DFT results

We ran LDA on PbGeCSe in R3m, no. 160 (at 2 GPa) and found that its calculated minimum direct band gap is 0.479 eV.